DFT results

| compound | case | theory | remark | result |
|---|---|---|---|---|
| a-Si3N4 with 4.3 F/nm² and 4.3 NH/nm² | reaction HfCl4 → HfCl3* + Cl* (opening one of the surface's Si-N bonds), 1.16 nm² supercell | r2SCAN+rVV10 | this method missed its lab check on barriers; its edge-sharing tetrahedra may be unusually reactive; one patch of a glass that a learned potential made; the saddle covers only part of the step; the slab has a lower form | activation barrier (from the adsorbed state) 1.23 eV; transition-state energy (relative to the separated reactants) 0.26 eV |
| second transition state in the aqueous oxidation of the Si-Si bond of Si(GeH3)2(OH)-SiH3 (a cluster model of SiGe) by HO2⁻ | 3 further explicit waters, etchant at 1 mol/L, multistep oxidation; at this point: Si-O forms, Si-Si breaks, O-O breaks and 2 H transfers | B3LYP-D4/C-PCM | - | Si-Si distance (bond to the leaving group) 2.428 Å; magnitude of the imaginary frequency 459 cm-1 |
| TeO(OH) + OH dissociation channel of the isolated TeO(OH)2 molecule | - | PBE0-D3(BJ)//ωB97X-D3(BJ) | not checked against measurements | bond dissociation energy at 0 K 3.06 eV |
| SiCl2I2 adsorbed on Si-terminated PtSi(011) (axes b < a < c) | - | rev-vdW-DF2 | a pose with a barely broken bond is lower; some starts fell apart, so it may be short-lived | zero-point energy change on adsorption 0.01 eV; net Bader charge on the adsorbate -0.01 e; work function change on adsorption (one adsorbate per 1.58 nm²) -0.06 eV; highest harmonic wavenumber of the adsorbate 559 cm-1 |
| clean GaP(001)-2×4 with mixed dimers | reaction GaCl(g) → GaCl* (adsorption of a growth species), 2.36 nm² supercell | r2SCAN+rVV10 | not checked against measurements; a bond of the slab itself opens | adsorption energy (negative if bound) -1.39 eV |
| amorphous SiO2 with 4.1 OH/nm² | reaction [C4H9O3P]H* + HfCp2Me2 → [C4H9O3P]Hf(C5H5)2Me* + CH4 (HfCp2Me2 = bis(cyclopentadienyl)dimethylhafnium) at a full inhibitor layer of butylphosphonic acid (bound by BuPO3H2 + OH* → PC4H10O3* + H2O; 3.4 per nm²), 10 Pa gas pressure, 1.45 nm² cell | transition-state theory on rev-vdW-DF2//r2SCAN+rVV10 | not checked against measurements; one patch of a glass that a learned potential made; the slab has a lower form; with estimated vibrations | log10 of the net rate per site in s⁻¹, ignoring competing reactions (150 °C) -1.0; log10 of the net rate per site in s⁻¹, ignoring competing reactions (250 °C) -1.1; log10 of the net rate per site in s⁻¹, ignoring competing reactions (350 °C) -1.2 |
| the gas-phase dissociative electron attachment e⁻ + GaH(OH)2 → GaH(OH) + OH⁻ | - | r2SCAN-D4//ωB97X-D3(BJ) | not checked against measurements | thermochemical threshold energy at 0 K 2.69 eV |
| gas-phase addition Nb((CH3)3CN)(N(CH3)2)3 + SiH4 → NbH(SiH3NC(CH3)3)(N(CH3)2)3 | - | ωB97M-V//ωB97X-D3(BJ) | not checked against measurements | activation enthalpy at 298 K (from separated reactants, singlet path) 57.8 kJ/mol |
| chlorine-passivated Si(100)-2×1 surface with a single Cl on every dimer atom | O atom (in O4Ru; bonded to Ru, and to 2 Si of the surface; O-Ru 2.26 Å, O-surface Si 1.65 to 1.72 Å; one of 2 alike) of reacted RuO4 (split into Ru (on Si) and 4 × O (on Si)), adsorbed at a surface density of 0.85 × 10¹⁴ per cm² | HSE06 ΔSCF on r2SCAN+rVV10 geometries | not checked against measurements; other products may be lower; less sure, as electrons probably drifted into a level that the hole pulls down | core-level O 1s binding-energy shift (relative to O bonded to Ru in gaseous RuO4) -2.04 eV |
| clean (0001) facet of Ru | reaction HfCl4 → HfCl3* + Cl* at a full inhibitor layer of bis(dimethylamino)dimethylsilane (bound by SiMe2(NMe2)2 → SiC6H17N2* + ½ H2; 1.9 per nm²), less one molecule per cell,, 1.57 nm² supercell | r2SCAN+rVV10 | - | reacting Hf-Cl distance at the transition state 3.19 Å; reacting Hf-Ru distance at the transition state 2.85 Å; reacting Cl-Ru distance at the transition state 2.41 Å |
| a single Co adatom on graphene | unreacted with the surface | DFT (PBEsol) | the same calculation in r2SCAN+rVV10 missed its lab check | binding energy against the free atom (positive if bound) 1.77 eV |
| HfF4(100) with one added HfF4 unit | reaction Hf* + 4 F* + Sn(acac)2(g) → HfF3(acac)(g) + SnF(acac)(g) at the added Hf atom (originally bonded to 6 F), 1.52 nm² surface cell | rev-vdW-DF2//r2SCAN+rVV10 | r2SCAN+rVV10 missed its lab check on which materials etch | overall reaction energy per atom removed 0.95 eV |